Calculated properties

At the r2SCAN meta-GGA level, the Hf5Re3Hg3(0 0 1) surface [P4/nmm] shows a surface energy per unit area of 0.67 J/m^2.

According to r2SCAN meta-GGA, the Zr5O2N5(1 0 1) surface [C2/m] has a surface energy per unit area of 1.36 J/m^2.